First-principles data

According to HSE, Be at the Al position in alpha-Al2O3 (charge +1, spin 1, about C1 symmetry, nucleus: O with 4 Al at 1.87 to 2.03 Å, 2.48 Å from the atom with the most spin) has a principal component of A(¹⁷O) with the smallest absolute value of 1.86 MHz, a ¹⁷O principal hyperfine coupling constant (middle by magnitude) of 1.89 MHz, a principal component of A(¹⁷O) with the largest absolute value of -30.1 MHz and a core contribution to the ¹⁷O Fermi contact term of 8.79 MHz.
According to HSE, the N-Ge pair (N_{O}–Ge_{Zr}) in m-ZrO2 (charge 0, spin 1/2, on the O site with 3 Zr at a mean 2.09 Å, about C1 symmetry, nucleus: O with 1 Ge at 2.00 Å and 3 Zr at 2.18 to 2.34 Å, 2.9 Å from the atom with the most spin) (remark: this charge is never the stable one) has a principal component of A(¹⁷O) with the smallest absolute value of -0.28 MHz, a ¹⁷O principal hyperfine coupling constant (middle by magnitude) of -0.78 MHz, a principal component of A(¹⁷O) with the largest absolute value of -8.74 MHz and a core contribution to the ¹⁷O Fermi contact term of 1.82 MHz.
At the HSE level, La on Hf's site next to W on Hf's site in monoclinic HfO2 (P21/c) (charge +2, spin 1/2, about C1 symmetry, nucleus: O with 3 Hf at 2.04 to 2.14 Å, 2.83 Å from the atom with the most spin) shows a principal component of A(¹⁷O) with the smallest absolute value of 0.16 MHz, a ¹⁷O principal hyperfine coupling constant (middle by magnitude) of 0.27 MHz, a principal component of A(¹⁷O) with the largest absolute value of -8.43 MHz and a core contribution to the ¹⁷O Fermi contact term of 2.25 MHz.